DFT results

| Crystal | Case | Theory | Remark | Result |
|---|---|---|---|---|
| glassy Y2O3 | reaction Y-O + NH3 → Y-NH2 + H-O of one molecule with one Y-O bond, one 2.12 Å bond, chosen for its low-lying saddle point, between the attacked Y (bonded to 5 O) and the leaving O (bonded to 4 Y, at 96°, 98° and 160° to the bond) | rev-vdW-DF2 on r2SCAN+rVV10 geometries | the same calculation in r2SCAN+rVV10 missed its lab check on reaction energies; a learned potential made the glass; other bonds change too; the search is unsure in glasses with a metal; the attacked bond doesn't fully break | reaction energy (from the free gas and the empty glass, negative if favourable) -0.29 eV |
| fragmentation of adsorbed Mo(C6H6)2 into Mo(C6H6) and C6H6 adspecies on Si-terminated Mo5Si3(110) | - | optB88-vdW//rev-vdW-DF2 | this method puts whole depositions too far uphill | reaction energy (each species adsorbed separately) -2.07 eV |
| (100) surface of β-ZrF4 | ligand transfer F* + Al(CH3)3 → CH3* + AlF(CH3)2, which hands CH3 to a top Zr atom (originally bonded to 6 F; already with 1 CH3 in place of as many F), 1.54 nm² surface cell | r2SCAN+rVV10 | not checked against measurements; the product has a lower form | reaction energy (from the separated reactants to the separated products) 0.91 eV; desorption energy of the gaseous product 1.67 eV |
| the reaction Co(CH3N(CH2)CH2CH2N(CH3)CH3)Cl2* → CoCl2* + CH3N(CH2)CH2CH2N(CH3)CH3* on Co/Si-terminated CoSi2(110) | - | optB88-vdW//rev-vdW-DF2 | this method puts whole depositions too far uphill | reaction energy (each species adsorbed separately) 0.01 eV |
| reaction Ir(MeCp)(chd)* → Ir(MeCp)* + chd* on Ir(100) | chd: 1,3-cyclohexadiene | r2SCAN+rVV10//rev-vdW-DF2 | this method puts whole depositions too far uphill; an adsorbate's ring lies on the surface, and has nearly left its metal | reaction energy (each species adsorbed separately) -1.29 eV |
| CH3CH(CH2)CH3 ligand loss from adsorbed Al(CH3CH(CH2)CH3)2, Al(CH3CH(CH2)CH3)2* → Al(CH3CH(CH2)CH3)* + CH3CH(CH2)CH3*, on the Al-terminated NiAl(100) surface | - | rev-vdW-DF2 | this method puts whole depositions too far uphill | reaction energy (each species adsorbed separately) -0.84 eV |
| reaction Ti(cyclo[CCHCHCHCH])(CH3)2(Cp)* → Ti(CH3)2(Cp)* + cyclo[CCHCHCHCH]* on Si-terminated TiSi(210) (axes b < c < a) | - | optB88-vdW//rev-vdW-DF2 | this method puts whole depositions too far uphill; an adsorbate's ring lies on the surface, and has nearly left its metal | reaction energy (each species adsorbed separately) -0.66 eV |
| NH3(ads) → NH2(ads) + H(ads) on Mo(321) at a Br precoverage of 7.2 nm⁻² | surface cell area 1.11 nm² | r2SCAN+rVV10//rev-vdW-DF2 | not checked against measurements | reaction energy (each species adsorbed separately) -0.95 eV |
| RuAl(110) surface carrying 1.0 Cl atoms per nm² on its terrace | etch step *Ru + *Cl → RuCl(g) (the Ru is an adatom, and takes Cl from the terrace), 1.00 nm² surface cell | RPBE//r2SCAN+rVV10 | not checked against measurements; its electronic state is in doubt; r2SCAN+rVV10's magnetism here may be an artefact; the open-shell product is less sure | reaction energy (to the separated products) 4.12 eV; desorption energy of the gaseous product 4.65 eV |
| the reaction Al(iPr-amd)(C2H5)* → Al(C2H5)* + iPr-amd* on Al/Cu-terminated η2-CuAl(001) (axes b < c < a) | iPr-amd: N,N'-diisopropylacetamidinate | RPBE//rev-vdW-DF2 | this method puts whole depositions too far uphill | reaction energy (each species adsorbed separately) -0.30 eV |
| otherwise clean InN(11-20) surface | reaction NH2* → NH* + H* (decomposition of an adsorbed fragment; the group's H moves to a surface N atom that is three or more bonds from its site, and its N atom bonds to a surface In atom that is two bonds from its site) at two bonded surface atoms (In-NH2 and N-H), 1.40 nm² surface cell | HSE06-D3(BJ)//r2SCAN+rVV10 | not checked against measurements; its electronic state is in doubt | reaction energy (to the product, at the best site found) 0.88 eV |
| Ge(110) surface with each topmost Ge atom bonded to one H atom | etch step H(g) → H (on the site's own Ge), with the surface's Ge-Ge parted (the first reaction of H• near the Ge-Ge chain bond of (*Ge)(*GeH)2GeH), 1.36 nm² surface cell | HSE06-D3(BJ)//r2SCAN+rVV10 | not checked against measurements | reaction energy (from the separated reactants to the product) -0.91 eV |
| hydroxyl-terminated β-Ga2O3(010), 5.8 terminal OH and 5.8 bridging OH per nm² | reaction O-H* + Sn(OMe)4 → O-Sn(OMe)3* + MeOH (first ligand exchange), 1.37 nm² surface cell | RPBE//r2SCAN+rVV10 | not checked against measurements | reaction energy (from the separated reactants to the separated products) 0.33 eV; reaction energy (from the separated reactants to the separated products, at the best site found) -0.66 eV; reaction energy (from the separated reactants to the adsorbed products, before desorption) -0.13 eV; desorption energy of the gaseous product 0.46 eV |
| reaction Ni(EtCp)2* → Ni(EtCp)* + (EtCp)* on Ni/Si-terminated NiSi(010) (axes b < a < c) | - | r2SCAN+rVV10//rev-vdW-DF2 | this method puts whole depositions too far uphill | reaction energy (each species adsorbed separately) -2.90 eV |
| hydroxylated rutile-phase SnO2(110) bearing 4.7 terminal and 4.7 bridging OH groups per nm² | reaction O-ZnCl* + H2O → O-Zn(OH)* + HCl (co-reactant's ligand exchange; following O-H* + ZnCl2 → O-ZnCl* + HCl; the grafted Zn is bonded to one O and one OH of the surface), 1.29 nm² surface cell | rev-vdW-DF2//r2SCAN+rVV10 | not checked against measurements; other bonds change too; sensitive to the slab's thickness | reaction energy (from the separated reactants to the separated products) 0.77 eV |
| dissociation of adsorbed SiHOC(CH3)(CHC(CH3)(O)) into adsorbed SiOC(CH3)(CHC(CH3)(O)) and an adsorbed H atom on the (111) surface of Pt | - | rev-vdW-DF2 | not checked against measurements | reaction energy (each species adsorbed separately) 0.01 eV |
| the reaction Ru(CH2C(CH)CH2)(CO)3* → Ru(CO)3* + CH2C(CH)CH2* on Ru(0001) precovered with 12.6 O per nm² | 1.59 nm² cell | optB88-vdW//rev-vdW-DF2 | this method puts whole depositions too far uphill | reaction energy (each species adsorbed separately) -0.90 eV |
| the reaction cyclo[CH2CHCHCH2CHCHCHCH]* → cyclo[CH2CHCHCHCHCHCHCH]* + H* on Rh(100) | - | RPBE//rev-vdW-DF2 | not checked against measurements | reaction energy (each species adsorbed separately) -0.44 eV |
| SiHCl2–Cl bond-breaking step SiHCl3* → SiHCl2* + Cl* on Si-terminated t-MoSi2(112) with 1.8 C6H6 nm⁻² preadsorbed | surface cell area 1.65 nm² | RPBE//rev-vdW-DF2 | not checked against measurements; an adsorbed state may be short-lived | reaction energy (each species adsorbed separately) -0.77 eV |
| bare Nb(110) | reaction H2 → H* + H* (dissociative adsorption), 1.23 nm² cell | RPBE//r2SCAN+rVV10 | not checked against measurements | reaction energy (from the separated reactants to the product) -1.44 eV; reaction energy (from the separated reactants to the product, at the best site found) -1.56 eV |
| reaction Al(hfac)Cl* → Al(hfac)* + Cl* on Al/Cu-terminated θ-CuAl2(101) | hfac: hexafluoroacetylacetonate | optB88-vdW//rev-vdW-DF2 | this method puts whole depositions too far uphill | reaction energy (each species adsorbed separately) 0.50 eV |
| the reaction AlH3Cl* + ZrCl3* → ZrHCl3* + AlH2Cl* on Al-terminated D023-ZrAl3(110) | - | r2SCAN+rVV10//rev-vdW-DF2 | this method puts whole depositions too far uphill | reaction energy (each species adsorbed separately) -0.95 eV |
| NH2/OH/NH-terminated a-Si2N2O (1.7, 3.4 and 3.4 groups/nm², respectively) | etch step (*N)(*O)2Si(OH) + H2O(g) + H2O(g) → (*O)2Si(OH)2 + *NH + H2O(g) (H2O breaking the Si-N back bond, with a second H2O as the proton's relay), Si site with initial Si-O bond lengths of 1.62, 1.63 and 1.63 Å and Si-N of 1.71 Å, cleavage of the 1.71 Å bond, 1.18 nm² surface cell | RPBE//r2SCAN+rVV10 | not checked against measurements; its edge-sharing tetrahedra may be unusually reactive; one patch of a glass that a learned potential made; one site of one small amorphous model; the surface is metastable, as it has a lower form | reaction energy (from the separated reactants to the separated products) 0.32 eV; reaction energy (from the separated reactants to the adsorbed products, before desorption) 0.07 eV; desorption energy of the gaseous product 0.25 eV |
| amorphous Al2O3 (bare surface) | etch step SF4(g) → F (on 1 Al) + SF3 (on 1 O) (SF4 breaking its S-F bond), 1.11 nm² surface cell | rev-vdW-DF2//r2SCAN+rVV10 | not checked against measurements; one patch of a glass that a learned potential made | reaction energy (from the separated reactants to the product) -2.05 eV |
| monoclinic HfO2(-111) bearing 2.3 terminal OH and 2.3 bridging OH per nm² (hydroxylated) | reaction O-H* + BCl3 → O-BCl2* + HCl (first ligand exchange), 1.31 nm² supercell | HSE06-D3(BJ)//r2SCAN+rVV10 | not checked against measurements | reaction energy (from the separated reactants to the separated products) -1.23 eV; reaction energy (from the separated reactants to the separated products, at the best site found) -2.40 eV; reaction energy (from the separated reactants to the adsorbed products, before desorption) -1.85 eV; desorption energy of the gaseous product 0.62 eV |
| GaF3(01-12) at its fivefold site | ligand transfer F* + AlCl3 → Cl* + AlFCl2, which hands Cl to a top Ga atom (originally bonded to 5 F), 2.01 nm² cell | RPBE//r2SCAN+rVV10 | not checked against measurements; the ligand ends on another atom | reaction energy (from the separated reactants to the separated products) -0.34 eV |
| glassy Al3O3N | reaction Al-O + H2 → Al-H + H-O of one molecule with one Al-O bond, at one 1.78 Å bond picked for a low product, with the attacked Al bonded to 4 O and 1 N, and the leaving O to 3 Al at angles of 131° and 134° to the bond | r2SCAN+rVV10 | this method missed its lab check on reaction energies; a learned potential made the glass; other bonds change too; the search is unsure in glasses with a metal; the attacked bond doesn't fully break | reaction energy (from the free gas and the empty glass, negative if favourable) 0.27 eV |
| surface reaction CH2CHCH* → CHCHCH* + H* on nickel-terminated δ-Ni2Si(100) (axes b < a < c) precovered with 15.3 silicon atoms/nm² | surface cell area 1.05 nm² | RPBE//rev-vdW-DF2 | not checked against measurements; the surface itself rearranges | reaction energy (each species adsorbed separately) 0.25 eV |
| the reaction SiH2Cl* → SiHCl* + H* on Si/Ti-terminated Ti5Si3(0001) | - | optB88-vdW//rev-vdW-DF2 | not checked against measurements; the program warned about an electronic state | reaction energy (each species adsorbed separately) -0.83 eV |
| hydroxyl-covered (0001) face of hexagonal La2O3 with an areal density of 10.0 OH nm⁻² | reaction O-H* + O-Zr(C5H5)(NMe2)2* → (O)2Zr(C5H5)(NMe2)* + HNMe2 (later ligand exchange; following O-H* + ZrCp(NMe2)3 → O-Zr(C5H5)(NMe2)2* + HNMe2; the grafted Zr is bonded to one O and one OH of the surface), 1.20 nm² surface cell | RPBE//r2SCAN+rVV10 | not checked against measurements | reaction energy (to the separated products, at the best site found) -1.07 eV |
| the reaction SiBr2I* → SiBr2* + I* on Sc/Si-terminated ScSi(010) (axes c < a < b) | - | optB88-vdW//rev-vdW-DF2 | not checked against measurements | reaction energy (each species adsorbed separately) -1.35 eV |
| reaction Hf(N(CH3)2)3N* + H* → Hf(N(CH3)2)2N* + HN(CH3)2* on Hf/N-terminated HfN(100) | - | rev-vdW-DF2 | this method puts whole depositions too far uphill | reaction energy (each species adsorbed separately) 0.64 eV |